## Ba2CuH6 (No. 139)
OFR2 results
average DOS within approximately ±0.4 eV of the Fermi level: 0.136 states/eV per atom

## La2TiRh4Si3 (No. 21), As on the Si site (4-fold site), 1 in every 9 substituted
rev-vdW-DF2 results
remark: doubtful: it includes the strain energy of another functional's geometry
substitution energy E_sub: -0.1 eV

## Zr2Ni4GaSb (No. 164), neutral vacant Sb site, supercell of 32 atoms
HISS results
average DOS within approximately ±0.4 eV of the Fermi level: 0.365 states/eV per atom

## BaMgAu (P4/nmm), (101) surface, 15.9 Å film
WC results
average DOS within approximately ±0.2 eV of the Fermi level: 0.705 states/eV per atom

## Ti5CrRh4 (No. 123)
PBEsol results
ΔH_f: -0.6 eV/atom

## pyroxene-type iron metagermanate, (001) surface, film thickness 7.5 Å
HSE12 results
net magnetization: 0.8 μB/atom

## MgAs3P (No. 7)
SCAN+rVV10 results
lowest photon energy hν with α ≥ 10 μm⁻¹: 1.957 eV
R at 589 nm: 36.51 %
589 nm refractive index: 3.966
k (589 nm): 0.573
193 nm refractive index: 1.666
k (193 nm): 2.582

## Ag2CdSiS3Te (No. 8), Br on the Te site, 1 in every 4 substituted
PBEsol results
remark: doubtful
total spin moment per cell: 0.164 μB
largest local magnetic moment (spin contribution): 0.026 μB